Calculated properties

Within HSE06, Ta on Hf's site in HfO2 (space group Pca21) (net spin 0 μB at charge +1 and 1 μB at charge 0) (remark: such values missed their lab check) is found to have an emission linewidth at 0 K for hole capture by the 0 charge state of 0.54 eV.
Within r²SCAN, niobium on the silicon site in 4H-carborundum (on the quasi-cubic site of Si, net spin 0 μB at charge +1 and 1 μB at charge 0) (remark: such values missed their lab check) is found to have an emission FWHM at 0 K for electron capture in charge state +1 of 0.32 eV and an emission linewidth at 0 K for hole capture by the 0 charge state of 0.35 eV.